Simulation summary

DFT-r2SCAN run on TlInSeBr6 (space group I-4) finished: calculated band gap = 1.72 eV
DFT-PBEsol run on CrMo2Fe6Si3 (space group Immm) finished: mean density of states in a window of roughly ±0.4 eV centred on E_F = 0.912 states/eV per atom, spin polarization P close to the Fermi level = 68.39 %, highest spin magnetic moment among all atomic sites = 1.507 Bohr magnetons
DFT-PBEsol run on Ti4Fe (space group I4/m), at 6 GPa (remark: without LO-TO splitting) finished: highest phonon wavenumber at q = 0 (without LO–TO splitting) = 302 cm⁻¹
HSEsol run on Tl2Ga2AlN5 (space group R3m) finished: calculated E_g (direct) = 0.392 eV, directionally averaged hole effective mass (harmonic mean) = 0.254 mₑ
DFT-r2SCAN run on ZnHfO3 (space group R3c), +1.5% uniaxial strain along [1-100] finished: average volume per atom = 11.6 A^3/atom
MACE-MPA-0 (machine-learned potential) run on CaMg2P2 (space group P-3m1) finished: average volume per atom = 21.5 A^3/atom
WC run on La2AgAu (space group R-3m) finished: mean density of states in a window of roughly ±0.2 eV centred on E_F = 1.163 states/eV per atom, ⟨v_F⟩ = 2.913 10⁵ m/s
DFT-PBEsol run on LaYPdZn (space group Amm2) (remark: without LO-TO splitting) finished: highest phonon wavenumber at q = 0 (without LO–TO splitting) = 164 cm⁻¹
HSE12s run on LaAuGa6 (space group P4/mmm), at 15 GPa finished: lowest zone-center optical phonon frequency (negative if imaginary) = 40.18 cm⁻¹
DFT-PBEsol run on Zn2GaPN4 (space group I-4) finished: average volume per atom = 10.6 A^3/atom
PBEsol+DMFT run on θ-MnN, (001) biaxial strain, ε = +2.4% finished: calculated band gap = 0.00 eV
DFT-r2SCAN run on Mn2FeZn (space group P4/mmm) (remark: doubtful: the cell isn't fully relaxed) finished: magnetization M = 2.30 μ_B/atom
optB88-vdW run on MnPdO4 (space group P-1) (remark: doubtful: it includes the strain energy of another functional's geometry) finished: formation energy from the elements = -1.20 eV per atom
r2SCAN+SOC run on NiCuIn4 (space group P4/mmm), pressure: 3 GPa finished: average volume per atom = 19.4 A^3/atom
DFT-r2SCAN run on Sr4MgSe5 (space group R-3m) finished: formation energy from the elements = -2.16 eV per atom
DFT-r2SCAN run on BaZnSi (space group P6_3/mmc) (remark: without LO-TO splitting) finished: highest phonon wavenumber at q = 0 (without LO–TO splitting) = 254 cm⁻¹